Calculated properties

Ru<sub>2</sub>Cu (I4/mmm); DFT-HSE06; calculated band gap: 0.0 eV
YAgSe2 (P3m1); DFT-HSE06; calculated band gap: 2.7 eV